Calculated properties

According to HSE, CuAl2-type Ta2Ni (+3% biaxial strain in the (001) plane) (remark: without LO-TO splitting) has a highest zone-center phonon of 363 cm⁻¹.
At the EAM (force field) level, PtCo2 [Cmcm] (remark: without LO-TO splitting) shows a highest zone-center phonon of 265 cm⁻¹.
At the GGA-PBEsol level, the Sr-Mg-Zn compound SrMgZn [P4/nmm] (remark: without LO-TO splitting) shows a highest zone-center phonon of 228 cm⁻¹.
According to r²SCAN, Ca2IrH5 [I4mm] (on the lattice of Sr2IrH5) (remark: without LO-TO splitting) has a highest zone-center phonon of 1988 cm⁻¹.